DFT results

W(NtBu)2(NMe2)2 adsorbed on bare hexagonal La2O3(0001), coverage 0.62 per nm², intact
functional: r²SCAN+rVV10
shortest interfacial N-La bond, adsorbate N to substrate La: 2.71 Å
shortest interfacial W-O bond, adsorbate W to substrate O: 2.05 Å
largest change in W–N bond distance upon adsorption: 0.153 Å
largest change in C–N bond distance upon adsorption: 0.031 Å
largest change in C–H bond distance upon adsorption: 0.013 Å